orthorhombic Sr2ZnBiSb (space group Cmc21)
functional: r2SCAN+rVV10
rate of change of the band gap with pressure: 47.0 meV/GPa
computed dE_g/d ln V: -1.53 eV
computed hydrostatic deformation potential of the lowest direct gap (dE/d ln V): -1.53 eV
bulk modulus of elasticity: 32.5 GPa

triclinic Cs2RbV3F12 (space group P-1)
functional: r2SCAN+U
rate of change of the band gap with pressure: -33.7 meV/GPa
computed dE_g/d ln V: 1.04 eV
computed hydrostatic deformation potential of the lowest direct gap (dE/d ln V): 1.02 eV
relative change in magnetic moment per unit volumetric strain, (dM/M)/(dV/V): 0.01
bulk modulus of elasticity: 30.8 GPa

rhombohedral CsAtF2 (space group R-3m)
functional: r2SCAN
rate of change of the band gap with pressure: -60.8 meV/GPa
computed dE_g/d ln V: 0.83 eV
computed hydrostatic deformation potential of the lowest direct gap (dE/d ln V): 0.72 eV
bulk modulus of elasticity: 13.6 GPa

monoclinic BiAsO3 (space group P21/c)
functional: r2SCAN
rate of change of the band gap with pressure: -162 meV/GPa
computed dE_g/d ln V: 3.18 eV
bulk modulus of elasticity: 19.6 GPa

trigonal Th2N2S (space group P-3m1)
functional: r2SCAN
rate of change of the band gap with pressure: -8.0 meV/GPa
computed dE_g/d ln V: 1.03 eV
computed hydrostatic deformation potential of the lowest direct gap (dE/d ln V): 0.92 eV
bulk modulus of elasticity: 128 GPa

Ru2Sb2O7 (space group Fd-3m)
functional: r2SCAN
rate of change of the band gap with pressure: -5.9 meV/GPa
computed dE_g/d ln V: 1.07 eV
computed hydrostatic deformation potential of the lowest direct gap (dE/d ln V): 0.33 eV
bulk modulus of elasticity: 181 GPa

orthorhombic AgMg2F5 (space group Cmcm)
functional: r2SCAN
rate of change of the band gap with pressure: -1.1 meV/GPa
computed dE_g/d ln V: 0.08 eV
computed hydrostatic deformation potential of the lowest direct gap (dE/d ln V): 0.09 eV
bulk modulus of elasticity: 70.7 GPa

Ba3P14 (space group P21/c)
functional: r2SCAN
rate of change of the band gap with pressure: -68.8 meV/GPa
computed dE_g/d ln V: 1.53 eV
computed hydrostatic deformation potential of the lowest direct gap (dE/d ln V): 1.92 eV
bulk modulus of elasticity: 22.3 GPa